Computed values

Calculations on a neutral Hf vacancy defect (VHf) (site 1 of 3) in Hf2TaNbC4 (space group C2/m) (32-atom cell, μ_i = μ_i(pure element)) with PBE (remark: doubtful: it relaxed to a cell whose proportions differ from the given one's by over 8%) yield a formation enthalpy of 6.36 eV.
With PBEsol, we obtain for a neutral Sc-on-Mg antisite in MgScAlO4 (space group R3m) (28-atom cell, from the pure elements) a formation enthalpy of 0.59 eV.
Calculations on a neutral O vacancy defect (VO) (4-fold site) in PbGeO4 (space group Cmmm) (24-atom cell, μ_i = μ_i(pure element)) with SevenNet-l3i5+D3(BJ) (machine-learned potential) yield a formation enthalpy of 1.19 eV.
With r2SCAN+D4, we obtain for a neutral Sb vacancy defect (VSb) (next to 1 Se and 5 Te) in a sheet of ordered Sb2Se0.5Te2.5 (20-atom cell, μ_i = μ_i(pure element)) (remark: doubtful: it includes the strain energy of another functional's geometry) a formation enthalpy of 1.53 eV.